compound & symmetry & case & method & remark & result \\
\hline
Si3Ge3N8 & Pm & neutral N vacancy (site 5 of 8), 28-atom cell & GGA-PBEsol & doubtful & cell spin magnetic moment 0.299 μ_B; largest atomic spin magnetic moment 0.029 μ_B \\
boron monophosphide & R-3m & Ge-for-P substitution (Ge(P)), Ge doping level: 3.12% & GGA-PBE & - & unit cell dimension a 3.227 angstrom; c 15.81 angstrom; mean dopant-site bond length (CN = 4) 2.113 angstrom; ΔV_atom/V_atom 0.589 % \\